{"compound": "Ga₈P₃As₅", "space_group": "Cm, monoclinic", "system": "P-site Se (site 3 of 3), 1 out of 6", "method": "DFT (PBEsol)", "remark": "doubtful", "substitution energy [eV]": 0.5}